Calculations on CuMnAs(001) grown on dinickel silicide (001) with r²SCAN+rVV10 yield a work of separation per unit area of 3.57 J m-2, a shortest interatomic distance across the interface of 2.28 Å and a contact potential of 0.179 eV.